Computed values

In3Ga2As4Sb (Imm2), (100) surface, 6.4 Å film
functional: MACE-MPA-0 (machine-learned potential)
E_surf: 0.46 J/m2

HfSiO4 (Pmma, No. 51)
functional: HSE06@PBE
computed energy band gap: 5.91 eV
experiment: HfSiO4 (amorphous): band gap = 6.0 eV